harmonic transition-state theory on RPBE//rev-vdW-DF2 predicts that the reaction CCCHO* → CHCC* + O* on Ir(100) has a log10(k1/s⁻¹), forward step, T = 200 °C of 3.8, a log10(k1/s⁻¹), forward step, T = 300 °C of 5.4, a log10(k1/s⁻¹), forward step, T = 400 °C of 6.6 and a log10 of the reverse reaction rate per site in s⁻¹ at unit coverages and 300 °C of 8.0.
r2SCAN+rVV10 gives CF4/GaN(0001) with NH2 and NH3 on the top-layer Ga atoms in a 3:1 ratio (molecular adsorbate, areal density 0.95 nm⁻²) (remark: the slab has an unscreened polarization field) a net Bader charge of the adsorbate of -0.02 e and a change in vacuum level on adsorption of 0.00 eV.
PBEsol at r2SCAN's lattice predicts that the Si-Y pair (Si_La–Y_La) in A-type La2O3 (charge +1, C1 but nearly Cs symmetry, local vibrational mode: the 3rd highest of 4, mainly a stretch of O-Si) (remark: its lab check passed, but had no case like this) has a harmonic vibrational wavenumber of 788 cm-1.
HSE06 gives a vacancy of Zn in ZnTe [F-43m] (in its lowest form at each charge) (remark: the spin is unsure; not checked against measurements) an algebraically smallest eigenvalue of Pij, the elastic dipole tensor, in the 0 charge state (positive if the crystal expands) of -3.7 eV, an intermediate eigenvalue of the elastic dipole tensor in charge state 0 (positive for lattice expansion) of 1.3 eV and a maximum eigenvalue of the elastic dipole tensor Pij for q = 0 (positive = expansive) of 3.3 eV.
DD-r2SCAN gives Ti on Al's site next to Y on Al's site in wurtzite AlN [P63mc] (in its lowest form at each charge) (remark: not checked against measurements) a relaxation volume in charge state -1 with the Fermi level at the valence band maximum of 19.2 Å^3, a relaxation volume of the defect with charge -1, electron chemical potential at the CBM of 12.2 Å^3, a gradient of formation energy against tensile biaxial strain, (001) plane, charge -1, p-type limit (EF at VBM) of -694 meV/%, a rate of change of the formation energy with uniaxial-stress tensile strain along [100], q = -1, Fermi energy at the valence band edge, lowest value over orientations of -253 meV/% and a strain coefficient of the formation energy (tension positive) for uniaxial loading along [100] with free lateral relaxation, most positive over orientations, charge -1, Fermi level at EV of -244 meV/%.
r2SCAN ΔSCF on r2SCAN+rVV10 geometries predicts that a C atom (bonded to O and Co, and to Ta of the surface; one of 4 alike) of intact adsorbed dicobalt hexacarbonyl tert-butylacetylene on TaN(100) (cubic, clean, distorted) (at a coverage of 0.65/nm²) (remark: not checked against measurements; the thin slab distorts; the surface is metastable, as it has a lower form; a lower magnetic state wasn't used; partly dissociated, with a bond stretched by over 18%; the slab is probably too thin, so it may be 0.4 eV off) has a core-level C 1s binding-energy shift (relative to C bonded to O and Co in gaseous CCTBA, a mean over 6 such atoms, after adding the adsorbate-free surface's work function) of -4.93 eV, an initial-state part of the C 1s shift (relative to C bonded to O and Co in gaseous CCTBA, a mean over 6 such atoms, after adding the adsorbate-free surface's work function) of -1.72 eV and a final-state (screening) part of the C 1s shift (relative to C bonded to O and Co in gaseous CCTBA, a mean over 6 such atoms, after adding the adsorbate-free surface's work function) of -3.21 eV.
r²SCAN gives vacancy-mediated Na diffusion in NiSi2 [Fm-3m] (substitutional on the Si site, paired with V_Si) a q_Bader(Na) at the transition state of 0.76 e, a magnetic moment of Na at the transition state of 0 Bohr magnetons, a defect relaxation volume in the saddle-point configuration of -1.1 Å^3, a shortest Na–Ni separation in the transition-state geometry of 2.45 angstrom and a shortest Na–Si separation in the transition-state geometry of 2.69 angstrom.
PBEsol on HSE06 geometries gives the Ge-Si pair (Ge_Al–Si_Al) in corundum (Al2O3) (charge +1, spin 1/2, about C1 symmetry, nucleus: Al with 6 O at 1.84 to 2.00 Å, 3.43 Å from the atom with the most spin) (remark: this charge is never the stable one; the isotropic part lacks core polarization) an a_iso(²⁷Al) of 9.31 MHz and a ²⁷Al dipolar hyperfine coupling b (A∥ = a_iso + 2b) of 0.95 MHz.
GGA-PBEsol predicts that BeSe [F-43m] (under uniaxial tension along [100], all other stress components relaxed) has a tensile stress (true) at 1% extension of 1.01 GPa, a tensile stress (true) at 2.5% extension of 2.56 GPa, a tensile stress (true) at 5% extension of 5.23 GPa, a tensile stress (true) at 7.5% extension of 7.96 GPa, a tensile stress (true) at 10% extension of 10.7 GPa and a tensile stress (true) at 12.5% extension of 13.4 GPa.
LAK ΔSCF on r2SCAN geometries predicts that the nearest metal to an H on metal at interstitial H (charge -1) in amorphous InGaZnO4 (a-InGaZnO4) (remark: not checked against measurements; a learned potential made the glass; without the cell's charged background, about 0.2 eV higher per unit of positive charge; some sites include a lasting rearrangement of the glass; most sites probably have a lower form) has a Zn 2p BE shift vs. the defect-free film's Zn mean (lowest of 31 Zn sites) of -0.54 eV, a highest Zn 2p core-level shift among 31 Zn sites, relative to the mean Zn 2p binding energy of the defect-free film of 0.50 eV and a chemical shift of the Zn 2p binding energy with respect to its average in the defect-free film, averaged over the 19 Zn atoms bound to 3 O and 1 H of 0.00 eV.
r²SCAN gives decohesion between adjacent (111) planes in BP [F-43m] (cleaved between atomic layers 1.96 Å apart, one surface B-terminated and the other P-terminated) a largest site magnetic moment with the two halves pulled rigidly apart by 1.4 Å of 0.15 Bohr magnetons, a largest site magnetic moment with the two halves pulled rigidly apart by 1.9 Å of 0.25 Bohr magnetons, a largest site magnetic moment with the two halves pulled rigidly apart by 2.6 Å of 0.30 Bohr magnetons and a largest site magnetic moment with the two halves pulled rigidly apart by 3.6 Å of 0.32 Bohr magnetons.
r2SCAN molecular dynamics gives a PKA on the Sb sublattice of GaSb [F-43m] (individual trajectory, 144-atom cell, T = 0 K, struck atom bound to 4 Ga atoms and given 13.1 eV of kinetic energy, directed about 3° from [100] and 52° from the direction of a bonding partner, Ga atom 4.7 Å forward along the recoil axis at a lateral offset of 2.0 Å) a t(E_pot,max) of 232.1 fs, a recoil atom displacement at peak potential energy of 4.05 angstrom, a shortest Ga-Ga interatomic distance in the supercell during the trajectory of 2.13 angstrom, a minimum Ga–Sb distance reached in the cell of 2.25 angstrom and a shortest Sb-Sb interatomic distance in the supercell during the trajectory of 2.55 angstrom.